formula & space group & case & theory & remark & result \\
\hline
tetragonal Hg2Cd2MgS5 & #119 & - & PET-OMat-S (machine-learned potential) & - & volume per atom 25.8 Å^3/atom \\
trigonal Zn4S2SeTe & #156 & neutral V_S (site 1 of 4), vs. pure elements, 48 atoms/cell & r2SCAN+SOC & doubtful: it includes the strain energy of another functional's geometry & ΔE_f 4.02 eV \\
orthorhombic HgNaCsS2 & #67 & Cd_Hg, 1/6 substitution & HSE06 hybrid DFT & - & theoretical largest eigenvalue gap in the neighborhood of the Fermi level 3.418 eV; theoretical energy separation between the highest filled and lowest empty states 3.418 eV \\
NpO2 & Fm-3m & (110) surface, 7.5 Å film & r2SCAN meta-GGA & doubtful: it includes the strain energy of another functional's geometry & specific surface energy 1.32 J m⁻² \\
trigonal MgCaS2O8 & #164 & - & vdW-DF3-opt1 & - & volume per atom 12.2 Å^3/atom \\
monoclinic ScOF & #14 & (010) slab, thickness t = 10.2 Å & r2SCAN meta-GGA & - & specific surface energy 2.22 J m⁻² \\
orthorhombic Ga3NP2 & #44 & (010) slab, thickness t = 10.9 Å & DFT-LDA & - & ionization energy 5.30 eV \\
rhombohedral RhMgSr2O6 & #148 & - & OFR2 & not the ground state; doubtful: the run may have ended in a false, metastable or unconverged electronic or spin state & DOS near E_F (about ±0.4 eV) 0.646 states/eV per atom; maximum local spin moment 0.001 μ_B \\